DFT results

Q: What does DFT (r2SCAN) give for C on O's site next to Ga on Al's site in alpha-Al2O3 (space group R-3c) (charge 0, C1 symmetry, local vibrational mode: the only one) (remark: may lie within the host's longitudinal optical band)?
A: The KE(defect C)/KE(mode) is 0.75, the mode kinetic energy fraction on Al at 1.93 Å from the defect's C is 0.07, the kinetic energy fraction of the mode localized on a Ga neighbor at 1.89 Å from the defect C is 0.03 and the angle of the mode eigenvector to the crystallographic c axis at the defect's carbon atom is 47 deg.

Q: What does HSE06 ΔSCF on r2SCAN+rVV10 geometries give for an F atom (bonded to Hf of the surface; F-surface Hf 1.90 Å) of reacted NF3 (split into NO (with O from the slab, with no bond to the surface) and 3 × F (on Hf)) on fluorinated monoclinic HfO$_2$(001) with 7.6 × 10¹⁴ bridging F atoms/cm² (coverage 0.95 per nm²) (remark: not checked against measurements; one of several forms of this termination; the surface is metastable, as it has a lower form; other products may be lower)?
A: The F 1s binding energy minus that of F bonded to N in gaseous NF$_3$ is -5.15 eV.